Simulation summary

zincblende gallium monophosphide, vacancy-Te pair (VGa–TeP), charge -1, spin 1/2, about Cs symmetry, nucleus: P with 4 Ga at 2.36 to 2.38 Å, 3.79 Å from the atom with the most spin by DD-PBE0 on HSE06 geometries (remark: the isotropic part lacks core polarization) -> isotropic ³¹P hyperfine coupling a 34.6 MHz, axial ³¹P hyperfine coupling b (A∥ = a + 2b) 15.5 MHz
zincblende indium monophosphide (F-43m, No. 216), P-P pair (PIn–PIn), charge +1, spin 1/2, about C1 symmetry, nucleus: P with 3 In at 2.55 to 2.56 Å and 1 P at 2.63 Å, with the most spin by PBEsol on HSE06 geometries (remark: this charge is never the stable one; the isotropic part lacks core polarization; in a test radical the isotropic part was over 25% off the all-electron value) -> isotropic ³¹P hyperfine coupling a 784 MHz, axial ³¹P hyperfine coupling b (A∥ = a + 2b) 72.6 MHz